Computed values

| formula | method | remark | reaction energy (electronic) [eV] | free energy of reaction, ΔGr, at 200 °C and a partial pressure of 1 bar for each gas [eV] | free energy of reaction, ΔGr, at 300 °C and a partial pressure of 1 bar for each gas [eV] | free energy of reaction, ΔGr, at 400 °C and a partial pressure of 1 bar for each gas [eV] |
|---|---|---|---|---|---|---|
| reaction Zr(N(CH3)2)3Cp(g) + 2/3 Si3H8(g) → ZrSi2(s) + 3 CH3NCH2(g) + 5/2 C2H4(g) + 5/3 H2(g) | rev-vdW-DF2 | this method missed its lab check, putting depositions too far uphill | 3.51 | -0.45 | -1.21 | -1.97 |
| W(CO)6(g) + 6 O3(g) → W(s) + 6 CO2(g) + 6 O2(g) | optB88-vdW//rev-vdW-DF2 | this method missed its lab check, putting depositions too far uphill | -22.09 | -24.88 | -25.50 | -26.09 |